Compound  Symmetry  Method  Result
La$_{2}$GdB$_{10}$O$_{19}$  C2, no. 5  DFT-r2SCAN  m$_{h}$* along b 10 m_e; m*$_{h}$,a 38 m_e
Sc$_{4}$NiCu$_{2}$Zn  R$\bar{3}$m, no. 166  DFT-r2SCAN  absorptive part of the interband relative permittivity at 3 eV 9.1; absorptive part of the interband relative permittivity at 5 eV 8.2
Y$_{3}$Ti$_{4}$O$_{12}$  Pnma, no. 62  r2SCAN+U  E$_{hull}$ 0.0 meV/atom; mass per unit volume 4.95 g/cm³
ScAuZnGa  F-43m  DFT-r2SCAN  Au–Zn nearest-neighbor distance 2.81 Å; Sc–Au nearest-neighbor distance 2.81 Å; Sc–Ga nearest-neighbor distance 2.81 Å
Cs$_{2}$Li$_{2}$NbTe$_{4}$  C222, no. 21  r2SCAN+rVV10  total DOS at the Fermi energy calculated with SOC 0.21 per eV per atom
La$_{3}$Rh$_{2}$Ag$_{2}$Ge$_{4}$  Immm, no. 71  DFT-r2SCAN  average Bader volume of La 22.5 Å^3; average Bader volume of Rh 19.2 Å^3; average Bader volume of Ag 23.7 Å^3; average Bader volume of Ge 20.9 Å^3
PaPuGa6  P-6m2  DFT-r2SCAN  average Bader volume of Pa 22.7 Å^3; average Bader volume of Pu 21.4 Å^3; average Bader volume of Ga 18.4 Å^3
K2VSe2S  P-1  r2SCAN+rVV10  magnetic moment per atom 0.00 Bohr magnetons per atom
Co$_{2}$ZnAl  P4/mmm, no. 123  DFT-r2SCAN  reflectivity (450 nm) 48 %; reflectivity (550 nm) 55 %; reflectivity (633 nm) 55 %; reflectivity (650 nm) 55 %
Ba$_{3}$Ti$_{2}$S$_{7}$  I4/mmm, no. 139  r2SCAN shifted to the HSE06 gap  n(E ⊥ c) at 589 nm 3.93; index of refraction for c-polarized light (589 nm) 3.84
BaRhP  Cmce, no. 64  DFT-r2SCAN  bulk elastic modulus 78 GPa
KNaGdTaO5  P4/nmm  DFT-r2SCAN  saturation magnetisation μ_0M_s 0.62 T
CaLa2Ru6P6  Immm  DFT-r2SCAN  average Bader charge of Ca 1.45 e; average Bader charge of La 1.60 e; average Bader charge of Ru -0.21 e; average Bader charge of P -0.56 e
Ta5Ge3B  P63/mcm  DFT-r2SCAN  formation energy per atom -0.50 eV/atom
Rb$_{2}$PbSnSb$_{2}$  P3m1, no. 156  r2SCAN shifted to the HSE06 gap + SOC  computed absorption threshold measured from the band-gap energy 0.16 eV; direct absorption edge (α = 10 μm⁻¹) 1.53 eV; coefficient of direct absorption for 589 nm light 26 per μm; ideal solar cell efficiency η (thickness L = 0.5 μm, direct absorption) 6.6 %
CsKNpF$_{6}$  P$\bar{3}$1c, no. 163  r2SCAN+U  Cs 5p PDOS per atom integrated over occupied states 6.0; occupied Cs 5p band center relative to the valence band maximum -6.66 eV; K 3p PDOS per atom integrated over occupied states 6.0; occupied K 3p band center relative to the valence band maximum -11.83 eV; Np 6d PDOS per atom integrated over occupied states 1.2; occupied Np 6d band center relative to the valence band maximum -4.22 eV